Computed values

At the r2SCAN level, a (100)-oriented surface of Ca1 Mg1 P1 (No. 139) (slab thickness = 8.2 Å) shows a γ_surf of 0.97 J m⁻².
At the PET-MAD-S 1.6 (machine-learned potential) level, a (10-10)-oriented surface of Po1 Y1 (No. 225) (slab thickness = 6.3 Å) shows a γ_surf of 0.65 J m⁻².
At the CHGNet 0.3.0 (machine-learned potential) level, the (010) surface of GaAlN2 (Pna21) (6.3 Å film) shows a γ_surf of 1.36 J m⁻².
According to HSE06, a (10-11)-oriented surface of Ag4 In1 (No. 166) (slab thickness = 10.3 Å) (remark: doubtful: it includes the strain energy of another functional's geometry) has a γ_surf of 0.60 J m⁻².
According to WC, the (11-20) surface of Sr2TeBr2 (P-3m1) (9.5 Å film) (remark: doubtful: it includes the strain energy of another functional's geometry) has a γ_surf of 0.43 J m⁻².
At the LDA level, the (110) surface of RhAuCuZn (F-43m) (10.6 Å film) (remark: doubtful: it includes the strain energy of another functional's geometry) shows a γ_surf of 1.81 J m⁻².
According to r2SCAN, a (010)-oriented surface of Hf2 Se3 (No. 15) (slab thickness = 16.7 Å) has a γ_surf of 0.64 J m⁻².
According to HSE06, a (101)-oriented surface of Pt1 Ru4 Sc5 (No. 123) (slab thickness = 6.2 Å) (remark: doubtful: it includes the strain energy of another functional's geometry) has a γ_surf of 2.27 J m⁻².
At the PBEsol level, the (010) surface of CuGeO3 (P21/c) (10.1 Å film) (remark: doubtful: two programs disagree under PBEsol) shows a γ_surf of 1.13 J m⁻².
At the PBEsol level, a (100)-oriented surface of N4 Ti3 Zr1 (No. 139) (slab thickness = 10.8 Å) shows a γ_surf of 1.44 J m⁻².
According to r2SCAN, a (001)-oriented surface of Ga4 Rh1 (No. 114) (slab thickness = 6.5 Å) has a γ_surf of 1.08 J m⁻².
At the PBEsol level, the (11-20) surface of BaAgP (P63/mmc) (11.1 Å film) shows a γ_surf of 0.87 J m⁻².